Computed values

Calculations on the (110) Cu₃Ag₇ surface (P4mm, No. 99) (thickness t = 4.0 Å) with optPBE-vdW yield a near-Fermi-level density of states (DOS, window half-width ≈ 0.2 eV) of 0.327 states/eV per atom.